hafnium zirconate [Pc], Cr dopant on a Hf site, polar orthorhombic phase, Hf and Zr in alternate (001) planes, charge +1, spin 1/2, about C1 symmetry, nucleus: Cr with 6 O at 1.61 to 2.13 Å, part of the defect and with the most spin by HSE06 (remark: transition-metal guests' couplings missed their lab check; may be spin-contaminated; the orbital term is left out, and may be large) -> smallest-magnitude principal value of the ⁵³Cr hyperfine tensor -3.89 MHz, intermediate-magnitude principal value of the ⁵³Cr hyperfine tensor 4.83 MHz, ⁵³Cr A-tensor principal component of largest magnitude 81.9 MHz, core-electron part of the ⁵³Cr isotropic HFCC 68.8 MHz